1. K3BrF6 (space group P21/c): r2SCAN electron mass (along b) 23 m_e, electron mass (at 2° from a) 25 m_e
2. BaCo(SO4)2 (space group P-1): r²SCAN+U elastic constant (C44) 28.0 GPa, elastic constant (C55) 27.3 GPa, elastic constant (C66) 32.3 GPa, elastic constant (C14) 0.2 GPa, elastic constant (C15) 10.4 GPa, elastic constant (C16) -14.6 GPa
3. TlBiCuCl6 (space group C2): r²SCAN+U+rVV10 volume 29.3 Å³/atom
4. CuMnGaS3 (space group Cm): r2SCAN elastic constant (C44) 35.7 GPa, elastic constant (C55) 30.4 GPa, elastic constant (C66) 19.3 GPa, elastic constant (C15) -3.6 GPa, elastic constant (C25) -8.7 GPa, elastic constant (C35) 12.1 GPa